r2SCAN + T-matrix and Boltzmann transport predicts that Nb(Si) in 4H-silicon carbide (P63mc, no. 186) (4H polytype, quasi-cubic (k) Si site, charge +1, no free-carrier scattering, 1e20 defects/cm³, averaged over directions) (remark: this method missed its lab check on dopants that give free carriers) has a phonon thermal conductivity at 300 K with the defect's mass mismatch but unchanged force constants of 195 W m⁻¹ K⁻¹. r2SCAN + T-matrix and Boltzmann transport predicts that Mg(Zn) in ZnInGaO4 (indium gallium zinc oxide) (R3m, no. 160) (ordered model, neutral, 1e20 defects/cm³, averaged over directions) (remark: this method missed its lab check; the real, disordered material conducts heat much less well) has a phonon thermal conductivity at 300 K with the defect's mass mismatch but unchanged force constants of 23.6 W m⁻¹ K⁻¹ and a lattice thermal conductivity at 300 K with defect scattering from force-constant changes only of 24.5 W m⁻¹ K⁻¹. r2SCAN + T-matrix and Boltzmann transport gives Fe(Ga) in β-gallia (C2/m, no. 12) (octahedral Ga site, charge +2, 3 unpaired electrons, no free-carrier scattering, 1e20 defects/cm³, averaged over directions) (remark: this method missed its lab check on dopants that give free carriers; the defect's scattering is probably a little low; leaves out scattering by the defect's spin or reorientation; the change in the bonds probably reaches beyond the atoms calculated) a lattice thermal conductivity κL at 300 K for a boundary mean free path of 20 nm of 5.50 W m⁻¹ K⁻¹, a lattice thermal conductivity κL at 300 K for a boundary mean free path of 100 nm of 8.82 W m⁻¹ K⁻¹ and a lattice thermal conductivity κL at 300 K for a boundary mean free path of 1000 nm of 13.4 W m⁻¹ K⁻¹. HSE06 (partly with r2SCAN force constants) + T-matrix and Boltzmann transport predicts that Ta(B) in cubic boron nitride (neutral, 2 unpaired electrons) (remark: the same calculation in r2SCAN missed its lab check; leaves out scattering by the defect's spin or reorientation; the force constants are rough) has a lattice contribution to the thermal conductivity at 300 K with 1 × 10¹⁷ defects per cm³ of 877 W m⁻¹ K⁻¹, a lattice thermal conductivity at 300 K for a defect concentration of 1 × 10¹⁸ cm⁻³ of 845 W m⁻¹ K⁻¹, a κph (T = 300 K, n_def = 1 × 10¹⁹ cm⁻³) of 683 W m⁻¹ K⁻¹, a 300 K lattice thermal conductivity at a defect density of 1E20 cm-3 of 290 W m⁻¹ K⁻¹ and a 300 K lattice thermal conductivity at a defect density of 1E21 cm-3 of 54.5 W m⁻¹ K⁻¹. r2SCAN + T-matrix and Boltzmann transport gives P on N's site in β-Si3N4 (P63/m) (6h N site, charge +1, 1 unpaired electron, no free-carrier scattering, 1e20 defects/cm³, averaged over directions) (remark: this method missed its lab check on dopants that give free carriers; the defect's scattering is probably a little low; leaves out scattering by the defect's spin or reorientation; this method makes the pure crystal's conductivity far too high) a lattice thermal conductivity at 300 K with defect scattering from force-constant changes only of 87.4 W m⁻¹ K⁻¹. PBEsol (partly with r2SCAN force constants) + T-matrix and Boltzmann transport predicts that As on O's site in bixbyite In2O3 (Ia-3) (charge +1, As relaxed off the site, no free-carrier scattering) (remark: the same calculation in r2SCAN missed its lab check on dopants that give free carriers; the defect's scattering is probably a little low; rough, as it's largely extrapolated to long waves) has a 300 K lattice thermal conductivity at a defect density of 1E21 cm-3 of 4.81 W m⁻¹ K⁻¹. HSE06 (partly with r2SCAN force constants) + T-matrix and Boltzmann transport gives Mo(i) in w-aluminum nitride (neutral, 1e20 defects/cm³) (remark: the same calculation in r2SCAN missed its lab check; from a small supercell, whose images affect the defect strongly) a lattice thermal conductivity perpendicular to the c axis at 300 K of 121 W m⁻¹ K⁻¹ and a κL ∥ c at 300 K of 123 W m⁻¹ K⁻¹. HSE06 (partly with r2SCAN force constants) + T-matrix and Boltzmann transport gives V_O in α-aluminium oxide (R-3c, no. 167) (charge +2, no free-carrier scattering, averaged over directions) (remark: the same calculation in r2SCAN missed its lab check on dopants that give free carriers; the defect's scattering is probably a little low; a lower structure may have been missed; this charge state may not be the stable one) a lattice contribution to the thermal conductivity at 300 K with 1 × 10¹⁷ defects per cm³ of 37.3 W m⁻¹ K⁻¹, a lattice thermal conductivity at 300 K for a defect concentration of 1 × 10¹⁸ cm⁻³ of 37.2 W m⁻¹ K⁻¹, a κph (T = 300 K, n_def = 1 × 10¹⁹ cm⁻³) of 36.5 W m⁻¹ K⁻¹, a 300 K lattice thermal conductivity at a defect density of 1E20 cm-3 of 31.1 W m⁻¹ K⁻¹ and a 300 K lattice thermal conductivity at a defect density of 1E21 cm-3 of 17.0 W m⁻¹ K⁻¹. PBEsol (partly with r2SCAN force constants) + T-matrix and Boltzmann transport predicts that Na(i) in zinc-blende GeSi (ordered model, charge +1, no free-carrier scattering, 1e20 defects/cm³) (remark: the same calculation in r2SCAN missed its lab check on dopants that give free carriers; the real, disordered material conducts heat much less well) has a lattice thermal conductivity κL at 300 K for a boundary mean free path of 20 nm of 7.38 W m⁻¹ K⁻¹, a lattice thermal conductivity κL at 300 K for a boundary mean free path of 100 nm of 16.4 W m⁻¹ K⁻¹ and a lattice thermal conductivity κL at 300 K for a boundary mean free path of 1000 nm of 37.3 W m⁻¹ K⁻¹. HSE06 (partly with r2SCAN force constants) + T-matrix and Boltzmann transport gives H on N's site in wurtzite InN (P63mc) (charge +2, no free-carrier scattering, 1e20 defects/cm³, averaged over directions) (remark: the same calculation in r2SCAN missed its lab check on dopants that give free carriers; the defect's scattering is probably a little low; rough, as an atom is too loosely held to be harmonic) a lattice thermal conductivity κL at 300 K for a boundary mean free path of 20 nm of 9.44 W m⁻¹ K⁻¹, a lattice thermal conductivity κL at 300 K for a boundary mean free path of 100 nm of 18.0 W m⁻¹ K⁻¹ and a lattice thermal conductivity κL at 300 K for a boundary mean free path of 1000 nm of 27.0 W m⁻¹ K⁻¹. HSE06 (partly with r2SCAN force constants) + T-matrix and Boltzmann transport predicts that Mn(Ga) in wurtzite gallium(III) nitride (charge -1, 5 unpaired electrons, no free-carrier scattering, 1e20 defects/cm³) (remark: the same calculation in r2SCAN missed its lab check on dopants that give free carriers; the defect's scattering is probably a little low; leaves out scattering by the defect's spin or reorientation) has a lattice thermal conductivity perpendicular to the c axis at 300 K of 180 W m⁻¹ K⁻¹ and a κL ∥ c at 300 K of 175 W m⁻¹ K⁻¹. r2SCAN + T-matrix and Boltzmann transport predicts that Fe(Mg) in MgO (magnesia) (Fm-3m, no. 225) (charge +1, 5 unpaired electrons, no free-carrier scattering) (remark: this method missed its lab check on dopants that give free carriers; the defect's scattering is probably a little low; leaves out scattering by the defect's spin or reorientation) has a lattice contribution to the thermal conductivity at 300 K with 1 × 10¹⁷ defects per cm³ of 53.8 W m⁻¹ K⁻¹, a lattice thermal conductivity at 300 K for a defect concentration of 1 × 10¹⁸ cm⁻³ of 53.7 W m⁻¹ K⁻¹, a κph (T = 300 K, n_def = 1 × 10¹⁹ cm⁻³) of 52.6 W m⁻¹ K⁻¹, a 300 K lattice thermal conductivity at a defect density of 1E20 cm-3 of 45.6 W m⁻¹ K⁻¹ and a 300 K lattice thermal conductivity at a defect density of 1E21 cm-3 of 27.6 W m⁻¹ K⁻¹. HSE06 (partly with r2SCAN force constants) + T-matrix and Boltzmann transport gives Mo(Ga) in zinc-blende gallium(III) arsenide (charge +1, 2 unpaired electrons, no free-carrier scattering, 1e20 defects/cm³) (remark: the same calculation in r2SCAN missed its lab check on dopants that give free carriers; the defect's scattering is probably a little low; leaves out scattering by the defect's spin or reorientation; from a small supercell, whose images affect the defect strongly) a lattice thermal conductivity at 300 K with defect scattering from force-constant changes only of 34.7 W m⁻¹ K⁻¹. r2SCAN + T-matrix and Boltzmann transport predicts that Ir(C) in C (carbon) (Fd-3m, no. 227) (charge +1, no free-carrier scattering, 1e20 defects/cm³) (remark: this method missed its lab check on dopants that give free carriers) has a lattice thermal conductivity κL at 300 K for a boundary mean free path of 20 nm of 63.7 W m⁻¹ K⁻¹, a lattice thermal conductivity κL at 300 K for a boundary mean free path of 100 nm of 177 W m⁻¹ K⁻¹ and a lattice thermal conductivity κL at 300 K for a boundary mean free path of 1000 nm of 337 W m⁻¹ K⁻¹. HSE06 (partly with r2SCAN force constants) + T-matrix and Boltzmann transport predicts that W(Hf) in m-hafnium dioxide (charge +2, no free-carrier scattering, 1e20 defects/cm³, averaged over directions) (remark: the same calculation in r2SCAN missed its lab check on dopants that give free carriers; the defect's scattering is probably a little low; the change in the bonds probably reaches beyond the atoms calculated; the host's anharmonic force constants fit less well than usual) has a lattice thermal conductivity κL at 300 K for a boundary mean free path of 20 nm of 4.99 W m⁻¹ K⁻¹, a lattice thermal conductivity κL at 300 K for a boundary mean free path of 100 nm of 7.67 W m⁻¹ K⁻¹ and a lattice thermal conductivity κL at 300 K for a boundary mean free path of 1000 nm of 10.7 W m⁻¹ K⁻¹. HSE06 (partly with r2SCAN force constants) + T-matrix and Boltzmann transport gives Ga on Sn's site in rutile SnO2 (P42/mnm) (charge -1, no free-carrier scattering, 1e20 defects/cm³, averaged over directions) (remark: the same calculation in r2SCAN missed its lab check on dopants that give free carriers) a phonon thermal conductivity at 300 K with the defect's mass mismatch but unchanged force constants of 44.6 W m⁻¹ K⁻¹.